- monoclinic FeSnF<sub>4</sub> (space group #14): r²SCAN+U distance to the convex hull 102 meV/atom, density 4.94 g/cm3, E<sub>form</sub> (SOC) -2.369 eV/atom
- rhombohedral K<sub>2</sub>PtNp<sub>3</sub>O<sub>12</sub> (space group #166): r²SCAN+U distance to the convex hull 75 meV/atom, density 6.26 g/cm3
- cubic Hf<sub>2</sub>Ir (space group #227): DFT-r2SCAN ħω_p 1.92 eV, RMS Fermi velocity 1.86 ×10⁵ m/s, ρ<sub>0λ</sub> product 26.1 ×10⁻¹⁶ Ω m²
- trigonal BaV<sub>2</sub>SbO<sub>8</sub> (space group #147): r²SCAN+U V quadrupolar coupling constant C<sub>Q</sub> (absolute value) 1.62 MHz, highest nuclear quadrupole resonance frequency of vanadium 0.347 MHz, main component V<sub>zz</sub> of the EFG tensor at Sb -3.34 ×10²¹ V/m², electric field gradient asymmetry η at the antimony nucleus 0.00, Sb quadrupolar coupling constant C<sub>Q</sub> (absolute value) 43.9 MHz, highest nuclear quadrupole resonance frequency of antimony 13.2 MHz
- trigonal TlPbYCl<sub>6</sub> (space group #163): r²SCAN+rVV10 calculated min. direct gap 4.42 eV, calculated E<sub>gap</sub> with SO coupling 3.66 eV
- Nb8In (space group I4/mmm): DFT-r2SCAN main component V<sub>zz</sub> of the EFG tensor at In 2.21 ×10²¹ V/m², electric field gradient asymmetry η at the indium nucleus 0.00, In quadrupolar coupling constant C<sub>Q</sub> (absolute value) 41.3 MHz, highest nuclear quadrupole resonance frequency of indium 6.88 MHz
- Na2NdAcTe4 (space group P2/m): r²SCAN+rVV10 electron effective mass m<sub>n</sub>* (density of states) 0.74 m0, conduction band effective density of states N<sub>c</sub> at 300 K 1.6e+19 per cm³, energy separation between the two lowest conduction bands 0.06 eV, hole mass 0.91 m0, hole DOS mass m<sub>dh</sub> 2.3 m0, effective valence band density of states (300 K) 8.9e+19 per cm³
- orthorhombic Y<sub>5</sub>SiBi<sub>2</sub> (space group #62): r²SCAN+rVV10 net spin moment 0.12 Bohr magnetons per atom